Task: estimate the r2SCAN+U result for Ag2ZnFeO4 [No. 10].
Answer: volume 12.3 Å³/atom

Task: estimate the r2SCAN+U result for CrWO4 [P21/c].
Answer: elastic constant (C11) 369 GPa, elastic constant (C12) 191 GPa, elastic constant (C13) 157 GPa, elastic constant (C22) 306 GPa, elastic constant (C23) 185 GPa and elastic constant (C33) 446 GPa

Task: estimate the r2SCAN+rVV10 result for Ag2InGaTe4 [I-4].
Answer: hole mass (in the ab plane) 0.55 m_e and hole mass (along c) 0.38 m_e

Q: What does r2SCAN+rVV10 give for La2SnSe4 [C2/m]?
A: The nearest neighbours (La–Se) is 2.93 Å and the nearest neighbours (Sn–Se) is 2.96 Å.

Q: What does r2SCAN meta-GGA give for Fe2Ga9 [P21/c]?
A: The net magnetic moment is 0.00 μB/atom.

Task: estimate the HSE06 hybrid DFT result for CsCdBi [P4/nmm].
Answer: computed band gap 0.00 eV

Q: What does r2SCAN+rVV10 give for C12H14N4O6 [No. 2]?
A: The electron density of states mass is 5.0 m_e, the effective density of conduction states at 300 K is 2.8e+20 per cm³, the distance to the next conduction band is 0.15 eV, the hole mass is 5.2 m_e, the hole density of states mass is 8.1 m_e and the effective density of valence states at 300 K is 5.8e+20 per cm³.

Task: estimate the HSE06 hybrid DFT result for CsMnScCl6 [P312].
Answer: computed band gap 4.66 eV

Task: estimate the r2SCAN meta-GGA result for Ac2CdZrO6 [No. 14].
Answer: hole mass (at 2° from a) 1.1 m_e, hole mass (along b) 1.2 m_e and hole mass (at 2° from the normal to the ab plane) 3.2 m_e

Q: What does r2SCAN+U give for RbCr(PO4)2 [No. 147]?
A: The net magnetic moment is 0.08 μB/atom.

Task: estimate the r2SCAN meta-GGA result for Ca2Y2Au3 [No. 166].
Answer: field gradient Vzz (Ca) 1.63 ×10²¹ V/m², field gradient's asymmetry (Ca) 0.00, quadrupole coupling size (Ca) 1.60 MHz, highest NQR line (Ca) 0.344 MHz, field gradient Vzz (Y) -3.85 ×10²¹ V/m² and field gradient's asymmetry (Y) 0.00

Q: What does r2SCAN shifted to the HSE06 gap give for Na3Dy2HoS6 [No. 12]?
A: The refractive index at 589 nm (perpendicular to the ab plane) is 2.22, the refractive index at 589 nm (along a) is 2.36 and the refractive index at 589 nm (along b) is 2.36.